First-principles data

* Pb₅HgS₄Se₂ (space group #187): SevenNet-0 (machine-learned potential) lowest optical phonon at the zone centre (negative if imaginary) 12.43 cm⁻¹
* LuZr₈ (space group #191): DFT (PBEsol) (remark: without LO-TO splitting) highest zone-center phonon frequency 190 cm⁻¹